DFT results

monoclinic HfO2 [P21/c], Sn on Hf's site next to Ta on Hf's site, charge 0, spin 1/2, about C1 symmetry, nucleus: O with 2 Hf at 2.02 to 2.10 Å and 1 Sn at 2.08 Å, 2.08 Å from the atom with the most spin
functional: r2SCAN on HSE06 geometries
remark: this charge is never the stable one; in a test radical the isotropic part was over 25% off the all-electron value
isotropic ¹⁷O hyperfine coupling a: -64.0 MHz
axial ¹⁷O hyperfine coupling b (A∥ = a + 2b): -8.80 MHz